Calculated properties

According to LAK on r2SCAN geometries, an O atom (bonded to 1 Ga and 2 Zn; 2.68 Å from the defect) at an O vacancy (charge 0; the missing O was bonded to 1 In and 2 Ga; nearest metals Ga at 1.6 Å, Ga at 1.6 Å, In at 2.9 Å, Ga at 3.1 Å and Zn at 3.1 Å) in amorphous indium gallium zinc oxide with an atomic ratio of In:Ga:Zn = 1:2:1 (remark: such values missed their lab check; a learned potential made the glass) has a C_Q (e²qQ/h) of ¹⁷O of 5.15 MHz.
At the DFT-r2SCAN level, an O atom (bonded to 3 Ga; to 2 Ga and 1 Zn without the defect; 3.57 Å from the defect) at an O vacancy holding one H (charge +1; as H on metal; the missing O was bonded to 2 Ga and 1 Zn; nearest metals Ga at 1.7 Å, Zn at 3.0 Å, Ga at 3.0 Å, Ga at 3.2 Å and Ga at 3.5 Å) in a-Ga-Zn-O (cation ratio Ga:Zn = 2:1) (remark: such values missed their lab check; a learned potential made the glass; includes a lasting rearrangement of the glass) shows a C_Q (e²qQ/h) of ¹⁷O of 5.26 MHz and an electric-field-gradient (EFG) asymmetry η of 0.48.
At the DFT-r2SCAN level, an O atom (bonded to 2 In and 1 Ga at 1.88 to 2.14 Å) in amorphous indium gallium zinc oxide with an atomic ratio of In:Ga:Zn = 2:3:1 (defect-free, quenched sample 4) (remark: such values missed their lab check; a learned potential made the glass) shows a C_Q (e²qQ/h) of ¹⁷O of 6.24 MHz and an electric-field-gradient (EFG) asymmetry η of 0.34.
At the LAK on r2SCAN geometries level, an O atom (bonded to 1 In and 3 Zn; 2.96 Å from the defect) at an O vacancy (charge 0; the missing O was bonded to 2 In and 2 Zn; nearest metals In at 1.7 Å, Zn at 1.9 Å, Zn at 2.1 Å, In at 2.9 Å and Zn at 3.2 Å) in a-In-Zn-O (cation ratio In:Zn = 1:5) (remark: such values missed their lab check; a learned potential made the glass; it may ionize in a larger cell) shows a C_Q (e²qQ/h) of ¹⁷O of -3.12 MHz.